DFT results

Nd2MnTe7 (Cmcm); r²SCAN+rVV10; ΔE<sub>f</sub> -1.04 eV atom⁻¹
Co<sub>2</sub>MgO<sub>4</sub> (P2/m); r²SCAN; mean atomic volume 9.2 Å³/atom
In<sub>2</sub>KCsSb<sub>8</sub> (001) surface (P2); r²SCAN+rVV10; E<sub>vac</sub> − E<sub>VBM</sub> 2.48 eV
SbAsSe<sub>3</sub> (R3m); r²SCAN+rVV10; magnetic moment per atom 0.00 Bohr magnetons per atom
GaInPtCa<sub>2</sub>As<sub>3</sub> (01-15) surface (P-3m1); r²SCAN+rVV10; surface energy γ 0.85 J m-2
TaIrRbO<sub>6</sub> (P4<sub>1</sub>22); HSE; calculated band gap 1.70 eV
AlB2 (I41/amd); G0W0 from r²SCAN; τ<sub>e</sub> at 2 eV (G₀W₀) 13.9 fs; single-shot GW inelastic MFP of excited electrons at 2 eV 14.3 nm; single-shot GW inelastic MFP of excited electrons at 5 eV 3.6 nm; hot-hole lifetime at 2 eV (G0W0) 10.1 fs; hot-hole inelastic mean free path λ<sub>h</sub> at 2 eV from one-shot GW 10.0 nm
Sr<sub>2</sub>Ge (Fm-3m); HSE; calculated band gap 0.76 eV
CuNi<sub>2</sub>Ba<sub>2</sub> (R-3m); r²SCAN; magnetic moment per atom 0.00 Bohr magnetons per atom
NbTa<sub>2</sub>N<sub>5</sub> (Cmcm); r²SCAN; calculated band gap 1.36 eV
Mg2FeGaAl2O8 (P2221); r²SCAN+U; B<sub>0</sub> 190 GPa
In<sub>2</sub>CsSbAs (Pnma); r²SCAN+rVV10; calculated band gap 0.00 eV
CuNaO<sub>2</sub> (C2/m); BSE on r²SCAN; oxygen K-edge XANES linear dichroic signal 5.09 Mb; E<sub>CBM</sub> − E<sub>peak</sub> for the first O K-edge XANES peak (BSE) 1.7 eV
TiPt<sub>2</sub>O<sub>6</sub> (P2<sub>1</sub>2<sub>1</sub>2); Boltzmann equation in the hybrid HSE06; ratio of coherences' conductivity κ<sub>C</sub> to total lattice thermal conductivity at 300 K (Boltzmann equation, HSE06) 5.12 %; ratio of κ<sub>L</sub> along the most conductive direction to that along the least conductive at 300 K (Boltzmann transport, HSE06) 1.20; lowest directional lattice thermal conductivity at 300 K from the Boltzmann transport equation with HSE06 9.05 W m⁻¹ K⁻¹; HSE06-BTE average phonon linewidth normalized by frequency at 300 K 1.78 %; HSE06 lattice thermal conductivity κ<sub>lat</sub> at 300 K, averaged over x, y and z 9.8 W m⁻¹ K⁻¹
ThCuLa<sub>2</sub>O<sub>6</sub> (P4/mmm); r²SCAN; ΔE<sub>f</sub> -3.27 eV atom⁻¹
hexagonal OsB; GGA-PBEsol; mean atomic volume 10.2 Å³/atom